{"formula": "Mg4Ti5N9 (magnesium titanium nitride)", "sg": "C2/m", "xc": "DFT-r2SCAN", "crystallographic density Dx [g/cm^3]": 4.41, "energy relative to the most stable decomposition products [meV per atom]": -3, "E_coh [eV atom⁻¹]": 5.69, "D(EF) [per eV per atom]": 0.14}
{"formula": "Sr2CuTaO6 (strontium copper tantalum oxide)", "sg": "I4/m", "xc": "r²SCAN+U", "crystallographic density Dx [g/cm^3]": 7.02}